Simulation summary

Calculations on Cs3CoI5 [Fm-3m, cubic] with PBE yield a formation enthalpy of -1.06 eV per atom.

With r2SCAN, we obtain for BiGaO3 [R3c, rhombohedral] a bulk modulus B of 117 GPa.

With r2SCAN, we obtain for Hf2(CN2)N2 [P21/c, monoclinic] (no spin) a crystal density of 8.62 g/cm3 and a cohesive energy of 6.84 eV per atom.

With r2SCAN+rVV10, we obtain for Cs3In2Cl9 [R-3c] a magnetic moment of 0.00 μB/atom.